According to r²SCAN, a Zn atom (bonded to 5 O; to 4 O without the defect; 3.75 Å from the defect) at an O vacancy holding one H (charge +1; as H on metal; the missing O was bonded to 2 In and 2 Zn; nearest metals In at 2.0 Å, Zn at 2.2 Å, Zn at 2.2 Å, In at 2.6 Å and Zn at 3.2 Å) in amorphous InGaZnO4 (remark: such values missed their lab check; a learned potential made the glass) has a ⁶⁷Zn NMR quadrupolar coupling parameter C_Q of 21.7 MHz and an EFG asymmetry parameter η of 0.14.